Task: estimate the RPBE on r²SCAN+rVV10 geometries result for the bottom Pt(111) / wurtzite Al0.67Sc0.33N (0001) / top Pd(111) capacitor at short circuit (8 cation planes thick, ordered alloy with zigzag chains of the rarer cation, fcc Pt and fcc Pd strained to fit the film, abrupt single-domain model, polarized away from the top interface) (remark: the same calculation in HSE06 missed its lab check).
Answer: electron barrier (interface that the polarization points away from) 1.83 eV, electron barrier (interface that the polarization points toward) 1.91 eV, hole barrier (interface that the polarization points away from) 1.13 eV and hole barrier (interface that the polarization points toward) 1.04 eV

Q: What does r²SCAN ΔSCF on r²SCAN+rVV10 geometries give for a surface Zn atom (bonded to 4 O; 1.3 Å below the adsorbate-free surface's top heavy atom; Zn-O 1.95 to 2.11 Å; one of 2 alike) beside the adsorbed product of the step O-H* + O-GaMe2* → (O)2GaMe* + CH4 (earlier: GaMe3 binds at O-H and loses Me as CH4) on hydroxylated w-ZnO(0001) with a bridging OH coverage of 5.6 nm⁻² (adsorption density 0.92 nm⁻²) (remark: its lab check passed, but had no case like this; the slab has an unscreened polarization field; the product may have lower forms)?
A: The final-state (screening) part of the Zn 2p3/2 shift (relative to the substrate's own line) is 0.20 eV.

Task: estimate the harmonic transition-state theory on rev-vdW-DF2 result for the breakup of surface-bound HCOOH into adsorbed HCO and OH fragments on the (211) face of rhodium already carrying 2.8 CH2CHCH2 per square nanometer (lateral cell area: 1.07 nm²) (remark: this method missed its lab check on clean surfaces' barriers; an adsorbed state may be short-lived; the layer rearranges into a higher form than its reference, and a lower one may exist).
Answer: log10 of the backward rate constant in s⁻¹ (300 °C, per site at unit coverages) 4.5

Q: What does DFT (r2SCAN) give for the Ba_Hf-V_O complex in monoclinic HfO2 (oxygen site having 3 hafnium neighbours, mean distance 2.08 Å, excess of spin-up over spin-down worth 0 μB at charge 0 and 1 μB at charge -1) (remark: this method missed its lab check)?
A: The transition level above valence band (0/-1) is 3.90 eV and the transition level below conduction band (0/-1) is 0.68 eV.